First-principles data

| Formula | Space group | Case | Functional | Remark | Result |
|---|---|---|---|---|---|
| K$_{3}$SbO$_{4}$ | P-43n, cubic | -3% biaxial strain in the (001) plane | r2SCAN | - | electron effective mass 0.50 electron masses |
| BAl$_{2}$P$_{2}$As | P3m1, trigonal | - | WC | - | computed band gap 0.91 eV |
| Ti$_{4}$Ru$_{2}$NiAl$_{9}$ intermetallic | P4mm, tetragonal | - | PET-OMat-S (machine-learned potential) | - | lowest optical phonon at the zone centre (negative if imaginary) 58.38 cm⁻¹ |
| titanium molybdenum germanide (Ti$_{2}$MoGe$_{6}$) | C222, orthorhombic | +1% biaxial strain in the (001) plane | HSE06 | - | volume 15.5 Å³ per atom |
| TaMoCo$_{8}$Al$_{2}$ intermetallic | P3m1, trigonal | - | SevenNet-l3i5 (machine-learned potential) | - | elastic constant C44 38.17 GPa; Poisson's ratio (Hill average) 0.367; longitudinal speed of sound in a polycrystal 5.554 km/s; transverse speed of sound in a polycrystal 2.542 km/s; elastic Debye temperature 370.3 K |
| MoMnFeZn | F-43m | -4.5% biaxial strain in the (001) plane | CHGNet 0.3.0 (machine-learned potential) | - | energy relative to the unstrained cell 4.999 meV/atom; mean in-plane stress, positive in tension 0.395 GPa |
| ZnCN$_{2}$ | R-3m, rhombohedral | -2% uniaxial strain along [1-100] | r2SCAN+rVV10 | - | computed smallest direct gap 3.744 eV |
| tantalum niobium nickel silicide (TaNbNi$_{2}$Si$_{2}$) | Pmn2$_{1}$, orthorhombic | at 8 GPa | HSE06 | - | computed band gap 0.00 eV |
| NiZrO3 | R-3 | - | PBEsol | doubtful | hole mass (harmonic mean over directions) 3.609 m_e |
| BaCaRuInO$_{6}$ | F-43m, cubic | - | r2SCAN | not the ground state | volume 13.3 Å³ per atom |
| barium lead selenide (Ba$_{2}$PbSe$_{4}$) | I4/mmm, tetragonal | - | r2SCAN | - | formation energy -1.31 eV per atom |
| vanadium niobium carbide (V$_{2}$Nb$_{2}$C$_{3}$) | C2/m, monoclinic | - | r2SCAN | - | mean distance from the V site to its 5 nearest neighbours 2.089 Å |
| zinc beryllium sulfide (ZnBe$_{2}$S$_{3}$) | Cc, monoclinic | - | PET-MAD-S 1.6 (machine-learned potential) | without LO-TO splitting | highest zone-center phonon 578 cm⁻¹ |
| C28F14S2 | P-1 | - | rVV10 | - | formation energy -0.57 eV per atom |
| indium gallium scandium nitride (In$_{2}$GaScN$_{4}$) | Amm2, orthorhombic | - | r2SCAN | - | volume 14.3 Å³ per atom |
| indium cobalt antimonide (InCoSb) | F-43m, cubic | - | RPA@r2SCAN | - | formation energy -0.03 eV per atom |
| silver iodide (AgI$_{3}$) | R-3m, rhombohedral | at 1.5 GPa | GFN1-xTB (tight binding) | - | volume 36.2 Å³ per atom |
| Zr4FeCo | I422 | - | MS2 | - | volume 18.3 Å³ per atom |
| CoAgInBi | Pmn21 | -1.5% uniaxial strain along [100] | PET-OMat-S (machine-learned potential) | - | volume 21.0 Å³ per atom |
| rubidium potassium phosphide (RbKP$_{6}$) | P4/nbm, tetragonal | - | PBEsol | - | volume 30.4 Å³ per atom |
| scandium chromium germanide (ScCr$_{2}$Ge$_{2}$) | I4/mmm, tetragonal | -1% biaxial strain in the (001) plane | PBEsol+DMFT | - | largest lasting moment of a d shell in the paramagnet 2.515 μB; largest instantaneous moment of a d shell 3.090 μB |
| Nb$_{9}$AsO$_{25}$ | P4/n, tetragonal | +3% uniaxial strain along [110], other dimensions held | PBEsol | - | hole mass (harmonic mean over directions) 3.483 m_e; energy relative to the unstrained cell 10.44 meV/atom; uniaxial stress, positive in tension 7.882 GPa |
| AlB$_{4}$Sb$_{3}$As$_{2}$ | R3m, rhombohedral | +0.75% uniaxial strain along [11-20] | PBEsol | doubtful: the cells may differ in a second way, such as a distortion that only some of them made, so their differences needn't come from the stated change | mean transverse strain -0.190 % |
| sodium indium nickel fluoride (Na$_{2}$InNiF$_{8}$) | P2/m, monoclinic | - | MS1 | - | largest spin moment on one atom 0.895 μB |
| Sr2MnNbO6 | Fm-3m | - | LAK | - | computed band gap 0.00 eV |
| Na3CrBr6 | P-31c | on the lattice of Na3CrCl6 | r2SCAN | - | largest spin moment on one atom 2.816 μB |
| cesium rubidium potassium chloride (CsRbK$_{2}$Cl$_{4}$) | P2/m, monoclinic | - | PBEsol | - | lowest optical phonon at the zone centre (negative if imaginary) 42.12 cm⁻¹; mean electronic relative permittivity 2.433; onset of strong absorption (10 per μm) 5.892 eV; reflectance at 589 nm 6.315 %; refractive index at 589 nm 1.671; extinction coefficient at 589 nm 0.000 |
| NbW$_{7}$ intermetallic | P4/mmm, tetragonal | - | LDA | - | density of states within about 0.2 eV of the Fermi level 0.385 states/eV per atom |
| gallium aluminum selenide (Ga$_{7}$AlSe$_{8}$) | P3m1, trigonal | - | PET-OMAD-S (machine-learned potential) | doubtful: it includes the strain energy of another functional's geometry | formation energy -0.57 eV per atom |
| cobalt nickel germanide (CoNi$_{3}$Ge$_{2}$) | P4mm, tetragonal | +2.4% biaxial strain in the (001) plane | r2SCAN | - | lattice constant a 3.534 Å; lattice constant c 5.883 Å; density 8.596 g/cm³; mean distance to the nearest neighbour 2.308 Å; shortest distance from Co to its first shell of neighbours 2.274 Å; longest distance from Co to its first shell of neighbours 2.695 Å |
| Co4MgIn3 | P4/mmm | - | PET-OMat-S (machine-learned potential) | - | formation energy 0.13 eV per atom |
| MnFe intermetallic | P-6m2, hexagonal | P-6m2 order with 64% unlike pairs | PBEsol | doubtful | density of states within about 0.2 eV of the Fermi level 1.076 states/eV per atom; spin polarisation near the Fermi level 16.47 %; largest spin moment on one atom 0.914 μB |